Simulation summary

Calculations on SrCd3C4N8 (R-3m) with WC yield an electron effective mass of 0.60 electron masses. Calculations on trigonal S3Se3Sn2Zr (P3m1, no. 156) (+1.5% uniaxial strain along [11-20]) with HSE06+D3(BJ) yield a calculated smallest direct gap of 1.879 eV, an energy relative to the unstrained cell of 1.908 meV/atom and a uniaxial stress, positive in tension of 1.750 GPa. Calculations on orthorhombic Hf2N2Se (Immm, no. 71) (on the lattice of Hf2N2S) with HSE yield a calculated band gap of 2.94 eV. With PET-OMAD-S+D3(BJ) (machine-learned potential), we obtain for chalcopyrite magnesium silicon arsenide (+0.8% biaxial strain in the (100) plane) a mean lattice thermal conductivity at 300 K of 6.086 W/(m K), a lattice thermal conductivity across the c axis at 300 K of 6.204 W/(m K), a lattice thermal conductivity along the c axis at 300 K of 5.851 W/(m K) and a mean lattice thermal conductivity at 300 K with a single isotope of each element of 6.141 W/(m K). With MACE-MPA-0 (machine-learned potential), we obtain for rhombohedral CoNiO2 (R-3m, no. 166) (+1.2% biaxial strain in the (0001) plane) a volume of 10.7 Å³ per atom. Calculations on LaYIr4 (F-43m) with vdW-DF-cx (remark: doubtful: the average over energy may be far from the value at the Fermi level itself, and can even change the other way) yield a density of states within about 0.2 eV of the Fermi level of 0.610 states/eV per atom. Calculations on hexagonal GeNSc2 (P63/mmc, no. 194) with HSE yield a formation energy of -1.41 eV per atom. With PET-OMat-S (machine-learned potential), we obtain for cubic CsPRb2 (Fm-3m, no. 225) a shear modulus (Hill average) of 4.86 GPa, a Young's modulus (Hill average) of 12.96 GPa, an elastic constant C11 of 17.14 GPa, an elastic constant C12 of 10.73 GPa, an elastic constant C44 of 6.43 GPa and a Poisson's ratio (Hill average) of 0.332. With HSE, we obtain for hexagonal PtSiV (P63/mmc, no. 194) a density of states within about 0.2 eV of the Fermi level of 0.213 states/eV per atom, a spin polarisation near the Fermi level of -9.85 % and a largest spin moment on one atom of 2.387 μB. With EAM (force field), we obtain for MgTiNi2 (Fm-3m) (remark: without LO-TO splitting) a highest zone-center phonon of 346 cm⁻¹. Calculations on monoclinic Mg2O3Zn (C2/c, no. 15) with r²SCAN yield a volume of 9.4 Å³ per atom. With EAM (force field), we obtain for TiAg2 (P4/nmm) an elastic constant C44 of 47.59 GPa, a Poisson's ratio (Hill average) of 0.363, a longitudinal speed of sound in a polycrystal of 4.050 km/s, a transverse speed of sound in a polycrystal of 1.878 km/s and an elastic Debye temperature of 242.5 K.